Simulation summary

## the reaction Ir(C2H4)2(Cp)* → Ir(C2H4)2* + (Cp)* on Ir(111) precovered with 5.6 CO per nm², 1.61 nm² cell
r²SCAN+rVV10//rev-vdW-DF2 results
remark: the same calculation in rev-vdW-DF2 missed its lab check on clean surfaces' barriers; the clean surface's value is doubtful; DFT didn't follow the whole path
energy of the transition state less that on the clean surface, both relative to the gas: 0.13 eV

## CH$_{3}$OH* dissociation to CH$_{3}$O* + H* on CH$_{2}$CHCH$_{2}$/Ru(0001) with 2.9 CH$_{2}$CHCH$_{2}$ species/nm², 1.02 nm² cell
optB88-vdW//rev-vdW-DF2 results
remark: the same calculation in rev-vdW-DF2 missed its lab check on clean surfaces' barriers; it binds differently on the clean surface
energy of the transition state less that on the clean surface, both relative to the gas: -0.02 eV